DFT results

Formula, Symmetry, Case, Theory, Remark, Surface energy [J/m2]
tetragonal SrPdSb(100) surface, "I41md, no. 109", 9.0 Å film, r²SCAN, -, 0.92
tetragonal NbPd(101) surface, "P4/mmm, no. 123", 13.8 Å film, SCAN+rVV10, -, 2.38
cubic V4AlSe8(001) surface, "F-43m, no. 216", 10.1 Å film, PET-OMat-S (machine-learned potential), -, 0.24
rhombohedral ordered SrMg0.5Zn0.5(11-20) surface, "R3m, no. 160", 4.7 Å film, SevenNet-0 (machine-learned potential), -, 0.36
tetragonal Th2NSbO(100) surface, "I-4m2, no. 119", 12.0 Å film, HSE, doubtful: it includes the strain energy of another functional's geometry, 1.47
Sc5ZrRh6, Cmmm, "(010) surface, 6.7 Å film", PET-OMAD-S (machine-learned potential), -, 1.59
tetragonal Ba3Ni2O6(101) surface, "I4/mmm, no. 139", 3.8 Å film, MACE-MPA-0 (machine-learned potential), -, 0.63
tetragonal Sc5AuAl4(101) surface, "P4/mmm, no. 123", 9.9 Å film, r²SCAN+SOC, doubtful: it includes the strain energy of another functional's geometry, 1.59
Ti3SnC, P4/mbm, "(100) surface, 8.9 Å film", GGA-PBEsol, -, 2.25
hexagonal LuCuAl(10-10) surface, "P-62m, no. 189", 12.1 Å film, HSE, doubtful: it includes the strain energy of another functional's geometry, 1.64
tetragonal Hf4FeSi(101) surface, "P4/mcc, no. 124", 8.2 Å film, r²SCAN+rVV10, -, 2.33
orthorhombic FeCo4Pt5(110) surface, "Pmmm, no. 47", 4.3 Å film, MACE-MPA-0 (machine-learned potential), -, 1.76
tetragonal TaW4Mo4(100) surface, "I4/mmm, no. 139", 18.9 Å film, GGA-PBEsol, -, 3.96
monoclinic CaSc2Zn9(100) surface, "C2/m, no. 12", 8.5 Å film, BLYP, doubtful: it includes the strain energy of another functional's geometry, 1.05
YCu4, I4/mmm, "(001) surface, 8.9 Å film", r²SCAN+D3(BJ)-ATM, -, 1.47
orthorhombic TaW5Mo6(001) surface, "Immm, no. 71", 20.1 Å film, r²SCAN+SOC, doubtful: it includes the strain energy of another functional's geometry, 3.29
hexagonal Au2In3(0001) surface, "P63/mmc, no. 194", 13.2 Å film, GGA-PBEsol, -, 0.71
HgZn3S4, P3m1, "(11-20) surface, 3.9 Å film", GGA-PBEsol, -, 0.31
Li2PtO3, C2/m, "(010) surface, 9.0 Å film", HSE, doubtful: it includes the strain energy of another functional's geometry, 3.30
Hf6In2N, P-3m1, "(0001) surface, 10.2 Å film", rev-vdW-DF2, doubtful: it includes the strain energy of another functional's geometry, 2.00
rhombohedral PdAuIn(11-20) surface, "R-3m, no. 166", 4.4 Å film, r²SCAN+SOC, doubtful: it includes the strain energy of another functional's geometry, 0.83
tetragonal NiCuTe(001) surface, "P4/nmm, no. 129", 11.5 Å film, HSE03, doubtful: it includes the strain energy of another functional's geometry, 0.43
Cs2HgF6, Fm-3m, "(110) surface, 9.6 Å film", r²SCAN, -, 0.14
monoclinic SrYAuSe3(010) surface, "P21/m, no. 11", 4.1 Å film, optB88-vdW, doubtful: it includes the strain energy of another functional's geometry, 0.67